We ran r²SCAN+rVV10 on tetragonal Cs₂YbIBrCl₂ in I4mm, tetragonal and found that its occupied I 5p band center relative to the valence band maximum is -4.28 eV, its 4p-projected electron count per Br site in the occupied bands is 5.6, its occupied Br 4p band center relative to the valence band maximum is -4.78 eV, its 3p-projected electron count per Cl site in the occupied bands is 5.5 and its occupied Cl 3p band center relative to the valence band maximum is -6.06 eV.

When orthorhombic lanthanum selenite (La₂(SeO₃)₃) in Pnma, orthorhombic is calculated with r2SCAN, the C11 is 111 GPa, the C12 is 42.0 GPa, the C13 is 42.5 GPa, the C22 is 92.1 GPa, the C23 is 29.8 GPa and the C33 is 130 GPa.

When orthorhombic Ba₂PdH₆ in Cmce, orthorhombic is calculated with r2SCAN, the nearest-neighbour bond length d(Pd–H) is 1.66 Å and the nearest-neighbour bond length d(Ba–H) is 2.63 Å.

When tetragonal VCoNi₂ in I4̄m2, tetragonal is calculated with r2SCAN, the nearest-neighbour bond length d(Co–Ni) is 2.49 Å, the nearest-neighbour bond length d(V–Co) is 2.49 Å and the nearest-neighbour bond length d(V–Ni) is 2.49 Å.

When orthorhombic Ba₂HgS₃ in Pnma, orthorhombic is calculated with r²SCAN+SOC, the VB spin splitting is 0.00 meV, the linear spin-splitting coefficient for holes is 0.00 eV Å, the energy separation of the spin-split conduction bands is 0.00 meV and the spin-splitting strength α in the conduction band is 0.00 eV Å.

We ran r²SCAN shifted to the HSE06 gap on monoclinic Cs₂As₂OF₁₀ in P2₁/m, monoclinic and found that its b-axis refractive index at 589 nm is 1.45, its refractive index at 589 nm for light polarized at 3° to a is 1.45 and its refractive index (589 nm, nearly ⊥ ab plane) is 1.46.

When cubic TaVFe₄ in F4̄3m, cubic is calculated with r2SCAN, the Ta 5d projected DOS at the Fermi level (states/eV per Ta atom) is 0.77, the V 3d projected DOS at the Fermi level (states/eV per V atom) is 1.25 and the Fe 3d projected DOS at the Fermi level (states/eV per Fe atom) is 0.69.

When monoclinic BaSr₂Al₂As₄ in C2/m, monoclinic is calculated with r²SCAN+rVV10, the electron density-of-states effective mass is 0.55 m₀, the effective density of states at the conduction band edge at 300 K is 1e+19 per cm³, the gap to the next-higher conduction band is 0.67 eV, the hole effective mass is 0.50 m₀, the density of states effective mass of holes is 0.90 m₀ and the 300 K effective density of valence-band states NV is 2.2e+19 per cm³.

When NaLaHgF6 in P3 is calculated with r2SCAN, the 5d-projected electron count per La site in the occupied bands is 0.9, the occupied La 5d band center relative to the valence band maximum is -2.19 eV, the 4f-projected electron count per La site in the occupied bands is 0.2, the occupied La 4f band center relative to the valence band maximum is -1.52 eV, the 5d-projected electron count per Hg site in the occupied bands is 10 and the occupied Hg 5d band center relative to the valence band maximum is -2.93 eV.

When Cs3TiF6 in Immm is calculated with r²SCAN+U, the energy above the convex hull is 0.0 meV/atom and the crystallographic density Dx is 4.27 g/cm^3.

When monoclinic Cs₂TlNbS₄ in C2/m, monoclinic is calculated with r²SCAN+rVV10, the 3p-projected electron count per S site in the occupied bands is 4.7 and the occupied S 3p band center relative to the valence band maximum is -1.54 eV.

When NbO2 (I41/a) is measured, the band gap is 0.88 eV. We ran HSE06 on alpha-niobium dioxide in I4₁/a, tetragonal and found that its calculated lowest direct bandgap is 1.64 eV and its calculated band gap with SOC is 1.49 eV.

When triclinic C₁₄H₁₆N₆NiO₄S₂ in P1̄, triclinic is calculated with r²SCAN+rVV10, the nearest-neighbour bond length d(C–S) is 1.63 Å and the nearest-neighbour bond length d(Ni–N) is 2.02 Å.

When rhombohedral Y₈PSe₃S₄ in R3̄m, rhombohedral is calculated with r2SCAN, the 4d-projected electron count per Y site in the occupied bands is 2.2, the 3p-projected electron count per P site in the occupied bands is 3.9, the occupied P 3p band centre relative to EF is -3.60 eV, the 4p-projected electron count per Se site in the occupied bands is 4.7, the occupied Se 4p band centre relative to EF is -4.98 eV and the 3p-projected electron count per S site in the occupied bands is 4.6.

We ran r2SCAN on monoclinic Sr₃Pd₄Ge₂ in C2/m, monoclinic and found that its mean Bader atomic volume of strontium is 19.9 Å^3, its mean Bader atomic volume of palladium is 27.0 Å^3 and its mean Bader atomic volume of germanium is 22.7 Å^3.

We ran r2SCAN on monoclinic Sc₄CoNi in C2/c, monoclinic and found that its net spin moment is 0.00 μ_B/atom.